DFT results

Q: What does GGA-PBEsol give for baddeleyite-type TiO2 with 3 Hf for Ti in 8 formula units (a single unstressed quasi-random cell) (remark: not checked against measurements; these methods wrongly put other TiO2 phases below rutile; the baddeleyite-type cell's phonons weren't tested)?
A: The E − E_rutile is -37.4 meV per formula unit.

Q: What does r2SCAN ΔSCF on r2SCAN+rVV10 geometries give for a surface Ti atom (bonded to 8 Si, and to F of the adsorbate; level with the adsorbate-free surface's top heavy atom) beside intact adsorbed HF on bare TiSi₂ (001) substrate (C54 phase) (at a coverage of 0.64/nm²) (remark: its lab check passed, but had no case like this; the thin slab distorts; the surface is metastable, as it has a lower form)?
A: The ΔBE(Ti 2p3/2) vs. the substrate peak is 0.65 eV, the Ti 2p3/2 XPS shift due to initial-state effects, measured from the substrate's own peak is 1.02 eV and the final-state relaxation term in BE(Ti 2p3/2) − BE(substrate Ti 2p3/2) is -0.37 eV.

Q: What does HSE06 + Boltzmann transport with a constant mean free path give for CaPtIn₂ (Cmcm) (r2SCAN-optimized geometry with lattice parameters a < c < b) (remark: not checked against measurements)?
A: The three-axis average of the transverse orbital MR at a field-mean free path product of 100 T nm is 2.4 %, the three-axis average of the transverse orbital MR at a field-mean free path product of 1000 T nm is 52 %, the orbital LMR at B × MFP = 100 T nm (mean of three axes) is 1.0 % and the orbital LMR at B × MFP = 1000 T nm (mean of three axes) is 22 %.

Q: What does r²SCAN give for a substitutional nitrogen impurity (N_O) in low-density (4.75 g cm⁻³) amorphous InGaZnO₄ (EF − E_CBM = 0, vs. ½N₂ and ½O₂) (remark: a learned potential made the glass; not checked against measurements, and a related check on crystals missed)?
A: The standard deviation of the formation energy over sites, charge state +1 is 0.43 eV and the standard deviation of the formation energy over sites, charge state -1 is 0.32 eV.

Task: estimate the r2SCAN+rVV10 result for polar orthorhombic (Pca21) HfO₂ with Gd on 6.25% of the cation sites and compensating vacancies on 1.56% of the O sites ((111) film, +3% biaxial strain, Hf₃₀Gd₂O₆₃ SQS cell, single domain, axis 1 = long axis, axis 3 ∥ P (fluorite reference)) (remark: not checked against measurements; functionals disagree widely).
Answer: piezoelectric stress constant e33 -2.19 C/m²

Q: What does r²SCAN give for monoclinic (P21/c) Hf0.5Zr0.5O2 with Gd on 12.5% of the cation sites and compensating vacancies on 3.12% of the O sites (clamped to the polar phase's (001) plane at +2% biaxial strain, in its own lowest orientation, one quasi-random Hf14Zr14Gd4O62 cell) (remark: not checked against measurements)?
A: The shortest lattice parameter of the pseudocubic cell is 5.191 Å, the median of the three pseudocubic lattice parameters is 5.200 Å and the longest pseudocubic axis is 5.391 Å.

Q: What does r2SCAN-D4/SMD//B3LYP-D4 give for the wet-etch step in which aqueous Cl⁻ breaks the Al-O bond of the Al₂O₃ cluster model Al(OH)₂(H₂O)-OAl(OH)₂(H₂O) (3 additional explicit water molecules, 1 M etchant, pathway in which the metal first binds the incoming group) (remark: this method missed its lab check; the metal has fewer neighbors than in many solids, so may react far more easily than its film; the metal may hold too few waters; ωB97M-V's barriers on metals are below measured ones; forms with a further bridge, which can be much lower, were left out)?
A: The maximum Gibbs energy rise from the reactants or any minimum to a later transition state at 25 °C is 45.6 kJ/mol and the lg(k/s⁻¹) per bond from Eyring theory at 25 °C and c(etchant) = 1 mol/L is 4.8.

Task: estimate the r2SCAN+rVV10 result for a short-circuited capacitor of tetragonal P4mm KNbO₃(001) with TiN(001) electrodes (17 cation planes thick, ending in NbO2, rock-salt TiN strained to fit the film, abrupt single-domain model, at the interface that the polarization points toward) (remark: not checked against measurements; the electrode is strained by up to 6.0%).
Answer: areal density of O(film)–Ti(electrode) contacts 12.7 per nm², minimum distance between O in the film and Ti in the electrode 2.06 Å, average O(film)–Ti(electrode) contact distance 2.06 Å, areal density of Nb(film)–N(electrode) contacts 6.3 per nm², minimum distance between Nb in the film and N in the electrode 2.19 Å and average Nb(film)–N(electrode) contact distance 2.19 Å

Task: estimate the r2SCAN ΔSCF result for a hydroxyl's O at an O vacancy holding two H (charge +2) in amorphous indium gallium zinc oxide with an atomic ratio of In:Ga:Zn = 1:3:2 (remark: a learned potential made the glass; without the cell's charged background, about 0.2 eV higher per unit of positive charge; some sites include a lasting rearrangement of the glass).
Answer: O 1s BE shift vs. the defect-free film's O mean (average of 6 sites) 1.65 eV, O 1s chemical shift with respect to the average O 1s binding energy in the defect-free film, lowest of 6 sites 1.03 eV and O 1s BE shift vs. the defect-free film's O mean (highest of 6 sites) 2.32 eV

Q: What does r2SCAN-D4//rev-vdW-DF2 give for solid Ru(C12H13)(C5Me5) (C12H13 has SMILES CC1(C)C=CC=C2C=CC=C[C-]21) (crystal of discrete molecules packed in P21/c, 4 f.u. in the primitive cell) (remark: the same calculation in rev-vdW-DF2 missed its lab check on differences between like compounds)?
A: The static sublimation energy without vibrational contributions is 101.9 kJ/mol, the Δ_subH at 298 K (approximated by static Δ_subE − 2RT) is 96.9 kJ/mol and the D4 dispersion correction to the static sublimation energy is 76.2 kJ/mol.

Task: estimate the r2SCAN+rVV10 result for AlEt2Cl adsorbed on hydroxylated α-Al2O3(0001), with 15.3 bridging OH per nm² (coverage 0.73 per nm², intact).
Answer: Bader charge on the adsorbate (net, positive for electron loss) 0.05 e and E_vac(after adsorption) − E_vac(before adsorption) 0.90 eV

Task: estimate the transition-state theory on optB88-vdW//r2SCAN+rVV10 result for the reaction [C2H6N]* + RuCp2 → C5H5* + [C2H6N]Ru(C5H5) (RuCp2 = bis(cyclopentadienyl)ruthenium) at a full inhibitor layer of bis(dimethylamino)dimethylsilane (bound by SiMe2(NMe2)2 → SiC4H12N* + C2H6N*; 1.1 per nm²), less one molecule per cell, on clean TiN(100) surface (at a gas pressure of 10 Pa, in a 1.78 nm² simulation cell) (remark: not checked against measurements; from a constrained structure, not a true saddle; with estimated vibrations).
Answer: log10(k/s⁻¹) from the adsorbed state at 250 °C -26.9